Calculations on Rh1 Sn4 (space group P4/nbm, #125) with PET-OMat-S (machine-learned potential) yield a shear modulus (Hill average) of 25.62 GPa, a Young's modulus (Hill average) of 66.38 GPa, an elastic constant C11 of 94.77 GPa, an elastic constant C12 of 40.05 GPa, an elastic constant C13 of 35.59 GPa and an elastic constant C33 of 77.52 GPa.